Task: estimate the rev-vdW-DF2 result for SnGeSb4Te8 in Cm.
Answer: mean Te–neighbor distance (3 nearest neighbors) 3.035 Å

Task: estimate the PBE+D3(BJ) result for Bi$_2$Sb$_2$STe$_2$Se$_3$ in Pm, no. 6.
Answer: mean Te–neighbor distance (3 nearest neighbors) 3.056 Å and mean Se–neighbor distance (3 nearest neighbors) 2.923 Å

Task: estimate the PBE+D3(BJ) result for Bi$_2$Sb$_2$TeSe$_5$ in Pm, no. 6.
Answer: mean Te–neighbor distance (3 nearest neighbors) 2.978 Å and mean Se–neighbor distance (3 nearest neighbors) 2.911 Å